DFT results

r2SCAN meta-GGA gives PtCuF₆ (space group R3̄, no. 148) (under 4 GPa) (remark: doubtful: the cells may be in different spin or electronic states, so their differences needn't come from the stated change) an electronic density of states near the Fermi level (within about 0.2 eV) of 0.643 states/eV per atom.